Simulation summary

gaseous SeS2, name: selenium disulfide
functional: B2GP-PLYP-D3(BJ)//ωB97X-D3(BJ)
remark: not checked against measurements
adiabatic ionisation potential (AIP) for forming the rearranged cation: 8.42 eV
VEA: 2.66 eV
vertical photodetachment energy of the anion: 2.83 eV

HfO2/SiO2 on Si(001) (model 2), mean line of the regular Hf atoms inside the amorphous HfO2 in a stack
functional: PBEsol on HSE06 geometries
remark: one small model of the interface; the frozen core made Hf's shifts 21% too large in test molecules
standard deviation of per-atom Hf 4f shifts in the initial-state approximation: 0.25 eV

gallium arsenide (space group F-43m), undissociated 60° dislocation, Burgers vector 1/2⟨110⟩, line along ⟨110⟩, glide plane (111), core structure: Ga core: glide set, with a 5/7 ring and a single period; As core: glide set, with a 5/7 ring and its core atoms paired along the line, dipole array with cores 20 Å apart
functional: dielectric-dependent r2SCAN hybrid on r2SCAN geometries
remark: not checked against measurements
E_core + Eel per unit length, mean of As and Ga cores: 1.012 eV/Å

silver (space group Fm-3m), Cr_Ag at the (111) intrinsic stacking fault
functional: RPBE on r2SCAN geometries
remark: not checked against measurements
ΔE_seg (site adjacent to the fault plane, nearest position, negative = segregation favored): 0.006 eV
segregation energy at the lowest-energy site near the fault (negative = bound): 0.001 eV